Calculated properties

At the HSE06 level, a calcium substitutional on aluminum next to a sulfur substitutional on nitrogen in w-AlN (charge +1, spin 1/2, about Cs symmetry, nucleus: Al with 4 N at 1.87 to 1.90 Å, 4.51 Å from the atom with the most spin, mean of 2 alike) (remark: the isotropic part lacks core polarization) shows an isotropic hyperfine parameter a for ²⁷Al of 1.85 MHz and a ²⁷Al anisotropic hyperfine constant b (A∥ = a + 2b) of 1.71 MHz.